Calculated properties

## Si3N4 on polar-face Al0.25Ga0.75N, Si atom (bonded to 4 N at 1.74 to 1.91 Å; 4.1 Å from the defect's centre; 2.2 Å into the amorphous Si3N4 from the interface at the metal face (0001) of Al0.25Ga0.75N) at a Ga dangling bond (backed by three N) (charge +1; 1.1 Å into the Al0.25Ga0.75N from the interface at the metal face (0001) of Al0.25Ga0.75N) in a stack
PBEsol ΔSCF on HSE06 geometries results
remark: atoms' shifts narrowly missed their lab check; one small model of the interface; the frozen core made Si's shifts 12% too large in test molecules
Si 2p chemical shift relative to the same atom in the absence of the defect: 0.33 eV
Si 2p core-level shift in the initial-state approximation, with respect to the same atom in the absence of the defect: 0.26 eV
final-state contribution to the Si 2p core-level shift relative to the same atom without the defect: 0.07 eV

## bare Ru(0001), gain peak (mostly the antisymmetric C-H stretch of CH3 bonded to C; the higher in wavenumber of 2 such) in the infrared difference spectrum (after less before, reacting groups only, field normal to the surface, 20 cm-1 line width) of the step SiH3(NiPr2) → SiH3* + NiPr2*, 1.0 nm² cell
r2SCAN+rVV10 results
remark: not checked against measurements; the product may have lower forms
IR intensity gained per cell (single-line equivalent at equal height): 6.2 km/mol

## pristine Mo(110), C atom (bonded to 3 C, and to Mo of the surface) of intact adsorbed Pt(MeCp)Me3, areal coverage of 0.89 per square nanometer
RPBE ΔSCF on r2SCAN+rVV10 geometries results
remark: its lab check passed, but had no case like this; partly dissociated, with a bond stretched by over 18%
C 1s core-level binding energy (CLBE, Fermi-level reference, aligned to one measured peak): 284.67 eV

## the Σ9 (221)[1-10] symmetric tilt grain boundary in fcc Ag, pulled along its normal at 0 K with the lateral lattice held, 80-site bicrystal 5.8 Å across at its narrowest with boundaries 14 Å apart, 450 eV cutoff
DFT (r2SCAN) results
remark: not checked against measurements
last normal stress before it first gives way: 7.5 GPa

## bare TiN (100) substrate, C atom (in C9H24N3Zr; bonded to 2 H, N and C; C-N 1.47 Å, C-C 1.52 Å) of the adsorbed product of the step Zr(NEtMe)4 → Zr(NEtMe)3* + NEtMe*, areal coverage of 0.86 per square nanometer
r2SCAN+rVV10 results
remark: the product may have lower forms
shortest C-H bond distance: 1.10 Å
length of the longest carbon–hydrogen bond: 1.11 Å
perpendicular height above the outermost heavy atom of the adsorbate-free substrate: 2.9 Å

## a shorted capacitor of wurtzite Al0.67Sc0.33N (0001) between Ti-ended TiN(111) electrodes, 8 cation planes thick, ordered alloy with zigzag chains of the rarer cation, rock-salt TiN strained to fit the film, abrupt single-domain model, polarized from bottom to top, with one N vacancy in the outermost layer at the bottom interface, one per 55 Å², neutral cell
RPBE on r2SCAN+rVV10 geometries results
remark: not checked against measurements; the electrode is strained by up to 5.6%
ΔE_vac (ref. N2, 0 K, uncorrected): 2.51 eV

## TaAs (I41md), free-standing 0.59 nm thick (001) film, 4 atomic layers, unlike faces with the top one Ta-terminated, with 8.4 F atoms/nm² adsorbed in an ordered layer on the top face
DFT (r2SCAN) results
remark: this method missed its lab check on elements' work functions
WF (avg. of top and bottom faces): 5.59 eV

## gas-phase ligand exchange Ni(Me-amd)2 + BH3 → NiH(Me-amd) + BH2N(C(CH3)(NCH3))(CH3), Me-amd: N,N'-dimethylacetamidinate
PW6B95-D3(BJ)//ωB97X-D3(BJ) results
remark: not checked against measurements; spin-contaminated
enthalpy of the singlet transition state for step 2 of 2 relative to the separated reactants at 298 K: -91.4 kJ mol⁻¹

## inward O diffusion at Cu(111), most weakly bound atom of a 5.9 atoms/nm² O adlayer (3 per cell), the rest remaining adsorbed, from its most stable subsurface site within 2.15 Å of the surface to its most stable site at a depth of 2.15–4.3 Å
r2SCAN+rVV10 + harmonic transition-state theory on rescaled rev-vdW-DF2 geometries and vibrations results
remark: not checked against measurements; a host atom moved far off its site; the saddle leads to a state with another adatom moved
log₁₀(k/s⁻¹) at 200 °C: -1.8
log₁₀(k/s⁻¹) at 300 °C: 0.6
log₁₀(k/s⁻¹) at 400 °C: 2.4

## antipolar Pbca-Hf0.75Zr0.25O2 with 6.25% of the host cations replaced by titanium, fully relaxed, single Hf23Zr7Ti2O64 SQS
DFT (r2SCAN) results
remark: not checked against measurements
energy referenced to the polar Pca21 structure: -11.6 meV per formula unit

## TaAl3 (I4/mmm), D022 structure, under a constant hydrostatic tension of 2 GPa, in tension along [001], other stresses relaxed, stress and strain counted from the hydrostatic state
RPBE results
remark: past the first instability in r2SCAN
σ_true at 30% tensile strain: 24.9 GPa

## gaseous SiF(OEt), name: ethoxofluorosilicon
G0W0@ωB97X-D3(BJ)//ωB97X-D3(BJ) results
binding energy of the occupied level numbered 7 from the HOMO, degenerate sets counted once: 15.4 eV
binding energy of the occupied level numbered 8 from the HOMO, degenerate sets counted once: 15.6 eV
binding energy of the occupied level numbered 9 from the HOMO, degenerate sets counted once: 16.7 eV
binding energy of the occupied level numbered 10 from the HOMO, degenerate sets counted once: 17.2 eV
binding energy of the occupied level numbered 11 from the HOMO, degenerate sets counted once: 18.4 eV

## Si2Cl6 on NiSi(111) (Ni/Si termination) precovered by 1-dimethylamino-2-propoxide at 1.9 per nm², 1.54 nm² cell, dmap: 1-dimethylamino-2-propoxide
optB88-vdW//rev-vdW-DF2 results
remark: the same calculation in rev-vdW-DF2 missed its lab check on clean surfaces; the layer has a lower arrangement that the search missed; the clean surface's cell may differ in width
coverage-induced change in adsorption energy from the clean surface (positive if weaker): -0.09 eV

## Rh(C2H4)(ads) on (Al,Rh)-terminated RhAl(110) with Al(CH3)(ads) already present at 4.0 nm⁻², supercell area of 1.01 nm²
RPBE//rev-vdW-DF2 results
remark: the same calculation in rev-vdW-DF2 missed its lab check on clean surfaces
formation energy relative to Rh(s), CH4(g) and H2(g): 1.59 eV
coverage-induced change in adsorption energy from the clean surface (positive if weaker): -0.74 eV

## wurtzite GaN (P63mc), In on Ga's site next to a vacancy of Ga, net spin 3 μB at charge 0 and 2 μB at charge -1
HISS results
remark: the spin is unsure; such values missed their lab check
E_em for electron capture at q = 0 (vertical, if radiative): 1.53 eV
vertical defect-to-conduction-band transition energy, initial charge -1: 2.96 eV
vertical emission energy for radiative hole capture at charge state -1: 1.10 eV
vertical absorption energy for exciting a valence band electron to the defect at charge 0: 2.53 eV

## SiH3SiHSiH3 adsorbed on Si-terminated TaSi2(10-12) precovered with 9.2 Cl per nm², 1.53 nm² cell
RPBE//rev-vdW-DF2 results
remark: the same calculation in rev-vdW-DF2 missed its lab check on clean surfaces; the surface itself rearranges; the layer rearranges into a higher form than its reference, and a lower one may exist; the layer has a lower arrangement that the search missed; may include a further rebuilding of the surface; the layer is metastable
reaction energy of formation from gaseous SiH4 and gaseous H2: 2.07 eV